[PBE] cubic potassium hexabromostannate(IV), under 2 GPa pressure (remark: doubtful): hole effective mass (harmonic mean over directions) = 1.038 m_e
[r2SCAN+D3(BJ)] WNb3Se7Te (P3m1), -1.5% biaxial strain in the (0001) plane: theoretical energy gap = 0.0 eV
[r²SCAN] ordered Cd0.5Mg0.5Te (No. 156): mean atomic volume = 35 A^3/atom
[PBEsol] MgBaSi (No. 129): elastic stiffness constant C33 = 59.69 GPa, elastic stiffness constant C44 = 19.13 GPa, Poisson's ratio (Voigt–Reuss–Hill average) = 0.226, vL (polycrystal) = 4.287 km/s, vt (polycrystal) = 2.552 km/s, Debye temperature from elastic constants = 279.7 K
[HSE06@PBE] AlGa2InO6 (No. 8), (001) biaxial strain, ε∥ = +1.6%, ε⊥ = 0: theoretical direct gap Eg,dir = 3.852 eV
[PBE] SnTiMg4O8 (No. 216), shear strain of +4.5% between the [110] and [001] directions: theoretical energy gap = 2.9 eV
[LDA] Pd2BaSb2 (No. 123): DOS within ~0.2 eV of EF = 0.404 states/eV per atom
[PET-OMat-S+D3(BJ) (machine-learned potential)] In2Ga3Sb5 (I-4m2): elastic stiffness constant C44 = 31.29 GPa